According to TM, TaVSi<sub>2</sub> (tantalum vanadium silicide) (P2/m) has a V/N of 14.1 Å3/atom.